| Formula | Space group | Case | Method | Remark | Result |
|---|---|---|---|---|---|
| Ca4BiAs | I4mm, #107 | at p = 2 GPa | PBEsol | without LO-TO splitting | top optical phonon 236 cm⁻¹ |
| Cd2ZnS2Se | Imm2, #44 | - | PET-MAD-S 1.6+D3(BJ) (machine-learned potential) | - | volume 24 Å³ per atom |